{"compound": "GaAl3N3P", "space_group": "#38", "method": "HSE12s", "conduction-band effective mass [mₑ]": 0.28}
{"compound": "ordered Cs0.5K0.5Br", "space_group": "#225", "method": "WC+SOC", "conduction-band effective mass [mₑ]": 0.32}
{"compound": "In2Al3GaP6", "space_group": "#1", "method": "GGA-PBEsol", "conduction-band effective mass [mₑ]": 0.34}
{"compound": "CsAgC2", "space_group": "#123", "method": "r2SCAN+rVV10", "conduction-band effective mass [mₑ]": 0.46}
{"compound": "Al2S2Se", "space_group": "Imm2", "method": "GGA-PBEsol", "conduction-band effective mass [mₑ]": 0.38}
{"compound": "MgCd4S2Te3", "space_group": "R3m", "method": "r²SCAN", "conduction-band effective mass [mₑ]": 0.13}
{"compound": "Cs2SbO3F", "space_group": "#107", "method": "PBEsol+D3", "remark": "doubtful: the gap is so narrow that the bands may be inverted", "conduction-band effective mass [mₑ]": 0.44}
{"compound": "BaTiN2", "space_group": "#129", "method": "r²SCAN", "remark": "doubtful", "conduction-band effective mass [mₑ]": 0.31}